Simulation summary

According to r²SCAN, ordered Mg₀.₆Zn₀.₄O (space group Immm, #71) has a net magnetic moment μ of 0.00 μ_B/atom.
At the r²SCAN level, KAuO2 (space group Pmmm) shows a net magnetic moment μ of 0.00 μ_B/atom.
According to r2SCAN+rVV10, LiYZrON₂ (space group P3m1, #156) has a bulk elastic modulus of 124 GPa.
According to r²SCAN, PtIn₄ (space group R3̄m, #166) has a mass density of 8.88 g/cm3, a cohesive energy of 3.39 eV atom⁻¹ and a DOS at the Fermi level of 0.31 per eV per atom.
According to r²SCAN, Ag₂ZnSiO₄ (space group Pc, #7) has a mass density of 5.97 g/cm3, an energy above the lowest-energy combination of other phases of 15 meV/atom and a cohesive energy of 4.51 eV atom⁻¹.
At the PBEsol level, the (0001) facet of MgCr₂C (space group P6₃/mmc, #194) shows a WF of 3.08 eV.
At the r²SCAN level, diindium monoxide (In₂O) (space group P2₁/m, #11) shows a formation energy from the elements of -0.91 eV atom⁻¹.
At the r²SCAN level, LuFe₂CrO₆ (space group R3, #146) shows a bulk elastic modulus of 191 GPa.